Computed values

When ZnPbSe2 (P4/mmm) is calculated with MACE-MPA-0 (machine-learned potential), the volume is 25.0 Å³ per atom.
We ran r2SCAN+rVV10 on Br substituting for Se (next to 1 Mo and 2 W) in W2TiMoSe8 (Pmm2) (1 in 16) and found that its lattice parameter along the a axis is 3.337 angstrom, its unit-cell edge length b is 12.81 angstrom, its cell length c is 5.820 angstrom, its doped-site bond distance d_avg, averaged over the 3 nearest neighbours is 2.611 angstrom and its volume change per atom is -1.074 %.
When the (10-10) surface of Au2AgZn (R-3m) (film 8.4 angstroms in thickness) is calculated with SG4 (remark: doubtful: the cells may differ in a second way, such as a distortion that only some of them made, so their differences needn't come from the stated change), the work function Φ is 4.50 eV.
When neutral V_In (site 1 of 3) in In3Al3P4As2 (P3m1) (36-atom cell, chemical potentials of the pure elements) is calculated with DFT (PBEsol), the defect formation energy is 3.94 eV.
We ran HSE06 hybrid DFT on the (100) surface of α-cristobalite germania (film 10.0 angstroms in thickness) and found that its theoretical smallest valence-to-conduction band gap at the same k-point is 5.287 eV. Experimentally, bulk GeO2 (rutile, P42/mnm) has an optical gap of 5.35 eV (direct-allowed transition).
When In substituting for Ag (site 1 of 4) in Ag4Cu3Al (R3m) (1 in 16) is calculated with r2SCAN meta-GGA, the N(E) within ~0.4 eV of E_F is 0.271 states/eV per atom.
When Ba2Cu2BiS5 (C2/m) is calculated with HSE06 hybrid DFT, the N(E) within ~0.2 eV of E_F is 0.228 states/eV per atom.
When the (001) surface of tin monosulfide (P4/nmm) (film 5.7 angstroms in thickness) is calculated with optB86b-vdW (remark: doubtful: it includes the strain energy of another functional's geometry), the E_surf is 0.23 J/m^2.
When neutral Ta_Ti (site 2 of 3) in Ti3TaAl2N2 (P3m1) (32-atom host supercell) is calculated with r2SCAN meta-GGA, the N(E) within ~0.4 eV of E_F is 0.384 states/eV per atom.
We ran r2SCAN+rVV10 on Ag_Ca in Sr2CaMoO6 (P2_1/c) (1 in every 4 substituted) and found that its total spin moment per cell is 1 Bohr magnetons and its highest spin moment of any atom is 0.448 Bohr magnetons.
We ran HSE06 hybrid DFT on neutral V_Pt (site 6 of 8) in Fe5Co3Pt8 (Pm) (32-atom cell, chemical potentials of the pure elements) (remark: doubtful: it includes the strain energy of another functional's geometry) and found that its defect formation energy is 2.51 eV.
When FeCo2PtNi4 (Pmmm) is calculated with DFT (PBEsol), the N(E) within ~0.4 eV of E_F is 1.122 states/eV per atom, the spin polarization around the Fermi energy is -54.85 % and the highest spin moment of any atom is 2.717 Bohr magnetons.
We ran SevenNet-0+D3(BJ) (machine-learned potential) on ScGe2TaO8 (I-4m2) and found that its bulk modulus B is 206 GPa.
When Co4ZnGa3 (P4/mmm) is calculated with PET-OMat-S (machine-learned potential), the elastic stiffness constant C44 is 109.2 GPa, the polycrystalline Poisson's ratio ν (Hill average) is 0.301, the longitudinal acoustic velocity (polycrystalline average) is 5.557 km s⁻¹, the polycrystalline transverse sound velocity is 2.966 km s⁻¹ and the θ_D from elastic constants is 431.7 K.
We ran r2SCAN meta-GGA on CoNi2Zn (I4/mmm) and found that its volume is 11.2 Å³ per atom.
We ran r2SCAN meta-GGA on neutral P_Au in Ba3Au2Zn2P4 (P-3m1) (33-atom host supercell) and found that its average nearest-neighbor outward relaxation at the defect site is 0.092 angstrom and its maximum displacement of a host atom from its unrelaxed position is 0.098 angstrom.
When neutral Co_Ni in ScCo2NiC (P4/mmm) (30-atom cell, chemical potentials of the pure elements) is calculated with r2SCAN meta-GGA, the defect formation energy is 0.17 eV.
We ran r2SCAN meta-GGA on the (110) surface of CaPtZn3 (Cmcm) (film 20.5 angstroms in thickness) and found that its N(E) within ~0.2 eV of E_F is 0.364 states/eV per atom.
When Sn_Ti in Sc2TiInO (P4/mmm) (1 in every 6 substituted) is calculated with r2SCAN meta-GGA, the lattice parameter along the a axis is 4.401 angstrom, the cell length c is 4.461 angstrom, the doped-site bond distance d_avg, averaged over the 2 nearest neighbours is 2.869 angstrom and the volume change per atom is 3.345 %.
We ran HSE12 on the (100) surface of YMn2Si2 (I4/mmm) (film 5.8 angstroms in thickness) (remark: doubtful: it includes the strain energy of another functional's geometry) and found that its E_surf is 1.66 J/m^2.
We ran PET-MAD-S 1.6 (machine-learned potential) on LiAg3Lu4Te8 (P-3m1) and found that its E_f is -1.12 eV atom⁻¹.
We ran HISS+SOC on the (010) surface of RuSbAs (P2_1/c) (film 12.8 angstroms in thickness) (remark: doubtful: it includes the strain energy of another functional's geometry) and found that its E_surf is 1.38 J/m^2.
When the (010) surface of YO2 (C2/m) (film 9.3 angstroms in thickness) is calculated with vdW-DF2, the electron affinity (EA) is 2.31 eV.
We ran r2SCAN meta-GGA on Hf_Sc in ScAgGa (P6_3/mmc) (1 in every 12 substituted) and found that its lattice parameter along the a axis is 4.466 angstrom, its cell length c is 6.379 angstrom, its doped-site bond distance d_avg, averaged over the 14 nearest neighbours is 3.031 angstrom and its volume change per atom is -0.330 %.